[r2SCAN] Ag at the Σ5 (001) twist grain boundary in fcc Cu, one solute atom per 0.64 nm² (remark: not checked against measurements): solute segregation energy at the fracture surface, lowest-energy site of both surfaces, relative to a substitutional site in bulk Cu (negative means attraction to the surface) = -0.74 eV